Calculated properties

compound & space group & case & functional & remark & result \\
\hline
Ba1 Br6 Ca2 & #162 & - & r2SCAN & - & E$_f$ -2.37 eV per atom \\
Cr1 O5 P1 & #85 & - & r²SCAN with spin-orbit coupling in second variation & hardly tested for such a crystal & orbital contribution μ$_L$ to the moment of the most magnetic atom in r²SCAN -0.010 μB \\
ilmenite-type LiAsO$_3$ & #148 & (0001) slab & r2SCAN & - & ionization potential 6.74 eV \\
As1 Pr1 Te1 & #62 & (1 0 1) slab & r2SCAN & - & γ$_{surf}$ 0.68 J/m² \\